Calculated properties

r2SCAN run on ZrTi6Mo2 [P-3m1] finished: electronic DOS at the Fermi energy = 1.11 per eV per atom
r2SCAN run on NdP2Ru2 [I4/mmm] finished: electronic DOS at the Fermi energy = 0.38 per eV per atom